| Compound | System | Functional | Remark | Result |
|---|---|---|---|---|
| amorphous 1:3:2 indium-gallium-zinc oxide | Zn atom (bonded to 4 O; 3.38 Å from the defect) at an O vacancy holding one H (charge +1; as H on metal; the missing O was bonded to 1 In and 2 Ga; nearest metals Ga at 1.9 Å, Ga at 1.9 Å, In at 2.7 Å, Zn at 3.4 Å and In at 3.5 Å) | HSE06 on r2SCAN geometries | such values missed their lab check; a learned potential made the glass | ⁶⁷Zn quadrupolar coupling constant C_Q 18.0 MHz |
| amorphous In-Ga-Zn oxide (In:Ga:Zn = 5:1:6) | Zn atom (bonded to 4 O; 3.50 Å from the defect) at an O vacancy (charge 0; the missing O was bonded to 1 In, 1 Ga and 2 Zn; nearest metals Ga at 1.7 Å, In at 1.8 Å, Zn at 1.9 Å, Zn at 2.8 Å and Zn at 2.9 Å) | HSE06 on r2SCAN geometries | such values missed their lab check; a learned potential made the glass | ⁶⁷Zn quadrupolar coupling constant C_Q 9.4 MHz |
| amorphous 1:1:2 indium-gallium-zinc oxide | Zn atom (bonded to 5 O at 2.05 to 2.31 Å), melt-quench model no. 5, without defects | r2SCAN with semicore states | such values missed their lab check; a learned potential made the glass | ⁶⁷Zn quadrupolar coupling constant C_Q -16.0 MHz |
| amorphous 1:3:6 indium-gallium-zinc oxide | Zn atom (bonded to 4 O; 2.59 Å from the defect) at interstitial H (charge -1; as a hydroxyl; nearest metals Ga at 2.3 Å, Zn at 2.4 Å, Zn at 2.5 Å, Zn at 2.6 Å and Zn at 2.6 Å) | HSE06 on r2SCAN geometries | such values missed their lab check; a learned potential made the glass; metals trap two of the electrons, and in HSE06 such forms are almost never as stable as charge +1; includes a lasting rearrangement of the glass | ⁶⁷Zn quadrupolar coupling constant C_Q 21.5 MHz |
| a-InGaZnO4 (cooling rate 270 K/ps) | Zn atom (bonded to 4 O at 1.91 to 2.13 Å), melt-quench model no. 8, without defects | r2SCAN with semicore states | such values missed their lab check; a learned potential made the glass; the sign means little, as η is near 1 | ⁶⁷Zn quadrupolar coupling constant C_Q 26.6 MHz |
| amorphous 1:1:4 indium-gallium-zinc oxide | Zn atom (bonded to 4 O; to 5 O without the defect; 2.69 Å from the defect) at interstitial H (charge +1; as a hydroxyl; nearest metals Ga at 2.5 Å, Zn at 2.5 Å, Zn at 2.6 Å, Zn at 2.7 Å and In at 2.8 Å) | r2SCAN | such values missed their lab check; a learned potential made the glass | ⁶⁷Zn quadrupolar coupling constant C_Q 16.5 MHz; asymmetry parameter η of the electric field gradient tensor 0.71 |
| amorphous ternary oxide containing indium and zinc in a mole ratio of 1 to 3 | Zn atom (bonded to 4 O at 1.96 to 2.03 Å) (the higher in coupling of 2 such), melt-quench model no. 4, without defects | r2SCAN with semicore states | such values missed their lab check; a learned potential made the glass | ⁶⁷Zn quadrupolar coupling constant C_Q 22.6 MHz |
| amorphous In-Ga-Zn oxide (In:Ga:Zn = 3:2:1) | Zn atom (bonded to 5 O; to 4 O without the defect; 3.99 Å from the defect) at an O vacancy holding one H (charge -1; as H on metal; the missing O was bonded to 2 In, 1 Ga and 1 Zn; nearest metals Ga at 2.1 Å, In at 2.1 Å, Zn at 2.4 Å, In at 2.5 Å and In at 3.6 Å) | r2SCAN | such values missed their lab check; a learned potential made the glass; metals trap two of the electrons, and in HSE06 such forms are almost never as stable as charge +1; includes a lasting rearrangement of the glass | ⁶⁷Zn quadrupolar coupling constant C_Q -32.5 MHz; asymmetry parameter η of the electric field gradient tensor 0.85 |
| amorphous ternary oxide containing indium and zinc in a mole ratio of 5 to 1 | Zn atom (bonded to 4 O; 2.68 Å from the defect) at an O vacancy (charge +2; the missing O was bonded to 1 In and 2 Zn; nearest metals In at 2.4 Å, Zn at 2.4 Å, Zn at 2.7 Å, In at 3.6 Å and In at 3.7 Å) | HSE06 on r2SCAN geometries | such values missed their lab check; a learned potential made the glass | ⁶⁷Zn quadrupolar coupling constant C_Q -24.6 MHz |
| amorphous In-Ga-Zn oxide (In:Ga:Zn = 2:1:2) | Zn atom (bonded to 4 O; to 5 O without the defect; 2.23 Å from the defect) at an O vacancy (charge 0; the missing O was bonded to 2 In and 2 Zn; nearest metals Zn at 1.8 Å, In at 1.9 Å, Zn at 2.2 Å, In at 2.5 Å and In at 2.9 Å) | HSE06 on r2SCAN geometries | such values missed their lab check; a learned potential made the glass; it may ionize in a larger cell | ⁶⁷Zn quadrupolar coupling constant C_Q 20.9 MHz |
| amorphous In-Ga-Zn oxide (In:Ga:Zn = 3:1:2) | Zn atom (bonded to 5 O; 2.51 Å from the defect) at interstitial H (charge -1; as a hydroxyl; nearest metals Zn at 2.4 Å, Zn at 2.4 Å, Zn at 2.5 Å, In at 2.8 Å and In at 2.9 Å) | r2SCAN | such values missed their lab check; a learned potential made the glass; metals trap two of the electrons, and in HSE06 such forms are almost never as stable as charge +1 | ⁶⁷Zn quadrupolar coupling constant C_Q 16.6 MHz; asymmetry parameter η of the electric field gradient tensor 0.88 |
| amorphous In-Zn oxide (In:Zn = 1:5) | Zn atom (bonded to 5 O; 2.50 Å from the defect) at interstitial H (charge -1; as a hydroxyl; nearest metals Zn at 2.4 Å, Zn at 2.5 Å, Zn at 2.5 Å, Zn at 2.5 Å and Zn at 2.6 Å) | r2SCAN | such values missed their lab check; a learned potential made the glass; it may ionize in a larger cell; metals trap two of the electrons, and in HSE06 such forms are almost never as stable as charge +1 | ⁶⁷Zn quadrupolar coupling constant C_Q 16.9 MHz; asymmetry parameter η of the electric field gradient tensor 0.68 |
| amorphous ternary oxide containing gallium and zinc in a mole ratio of 1 to 1 | Zn atom (bonded to 4 O at 1.91 to 2.08 Å), melt-quench model no. 1, without defects | LAK on r2SCAN geometries | such values missed their lab check; a learned potential made the glass | ⁶⁷Zn quadrupolar coupling constant C_Q -25.3 MHz |
| amorphous ternary oxide containing indium and zinc in a mole ratio of 1 to 1 | Zn atom (bonded to 4 O at 1.96 to 2.27 Å), melt-quench model no. 3, without defects | LAK on r2SCAN geometries | such values missed their lab check; a learned potential made the glass; the sign means little, as η is near 1 | ⁶⁷Zn quadrupolar coupling constant C_Q 21.3 MHz |
| amorphous ternary oxide containing gallium and zinc in a mole ratio of 1 to 5 | Zn atom (bonded to 4 O; 2.73 Å from the defect) at interstitial H (charge +1; as a hydroxyl; nearest metals Zn at 2.3 Å, Zn at 2.4 Å, Zn at 2.5 Å, Zn at 2.7 Å and Zn at 3.0 Å) | LAK on r2SCAN geometries | such values missed their lab check; a learned potential made the glass | ⁶⁷Zn quadrupolar coupling constant C_Q 18.0 MHz |
| amorphous In-Ga-Zn oxide (In:Ga:Zn = 2:1:1) | Zn atom (bonded to 4 O; 3.53 Å from the defect) at an O vacancy holding one H (charge +1; as H on metal; the missing O was bonded to 1 In, 1 Ga and 1 Zn; nearest metals Ga at 1.8 Å, In at 2.3 Å, Zn at 2.6 Å, Ga at 3.3 Å and Zn at 3.5 Å) | LAK on r2SCAN geometries | such values missed their lab check; a learned potential made the glass | ⁶⁷Zn quadrupolar coupling constant C_Q -37.8 MHz |